DFT results

formula, symmetry, case, method, greatest distance moved by any host atom [Å]
hexagonal NbO4W, P-6m2, "neutral niobium self-interstitial, 24-site supercell", PBE+D3(BJ), 0.143